PdV2O6 [C2/c] by r²SCAN+U → G-modulus 19 GPa, Young's modulus E 51 GPa
LiPt3 [Pm-3m] by r²SCAN → G-modulus 92 GPa, Young's modulus E 240 GPa
Ta4CoBe [I422] by r²SCAN → G-modulus 86 GPa, Young's modulus E 228 GPa
ordered ZnSe0.75S0.25 [I-42m] by r²SCAN+rVV10 → G-modulus 31 GPa, Young's modulus E 81 GPa
Ho4Ga3Ge [Pmm2] by r²SCAN → G-modulus 54 GPa, Young's modulus E 133 GPa
Pa3Al [I4/mmm] by r²SCAN → G-modulus 56 GPa, Young's modulus E 142 GPa
CuSc5Se4 [I4/m] by r²SCAN+rVV10 → G-modulus 52 GPa, Young's modulus E 130 GPa
MnAs2O6 [P-31m] by r²SCAN → G-modulus 75 GPa, Young's modulus E 194 GPa
Bi12In3CrO28 [P1] by r²SCAN → G-modulus 41 GPa, Young's modulus E 104 GPa
Ba2GeSe [Cmcm] by r²SCAN+rVV10 → G-modulus 20 GPa, Young's modulus E 50 GPa
Pd3Bi [Pmma] by r²SCAN → G-modulus 30 GPa, Young's modulus E 85 GPa
Mg4Zr [I4/mmm] by r²SCAN → G-modulus 33 GPa, Young's modulus E 81 GPa